We ran optB88-vdW//rev-vdW-DF2 on TiBr4* + H* → TiBr3* + HBr* on the Si-terminated C49-TiSi2(021) surface (lattice parameters a < c < b) (remark: the same calculation in rev-vdW-DF2 missed its lab check; probably too high; only an estimate, as no saddle converged) and found that its activation energy Ea (reference: reactants adsorbed separately) is 0.77 eV.